{"compound": "gaseous RhMeF2", "system": "name: difluoro(methyl)rhodium", "method": "binary-encounter-Bethe (BEB) theory on G0W0 levels//ωB97X-D3(BJ)", "remark": "not checked against measurements", "peak electron-impact total ionization cross section (TICS) [Å²]": 11.0, "electron impact energy at maximum σ_ion [eV]": 93}
{"compound": "gaseous SnCl3(NHMe)", "system": "name: trichloro(methylamido)tin", "method": "binary-encounter-Bethe (BEB) theory on Hartree-Fock orbitals with an ωB97M-V threshold", "remark": "this method missed its lab check", "peak electron-impact total ionization cross section (TICS) [Å²]": 16.9}
{"compound": "gaseous Si(SiCl3)", "system": "name: (trichlorosilyl)silicon", "method": "binary-encounter-Bethe (BEB) theory on G0W0 levels//ωB97X-D3(BJ)", "remark": "this method missed its lab check", "peak electron-impact total ionization cross section (TICS) [Å²]": 17.2}
{"compound": "gaseous AsH2(tBu)", "system": "name: (tert-butyl)arsine", "method": "binary-encounter-Bethe (BEB) theory on Hartree-Fock orbitals with an ωB97M-V threshold", "remark": "this method missed its lab check", "peak electron-impact total ionization cross section (TICS) [Å²]": 15.2}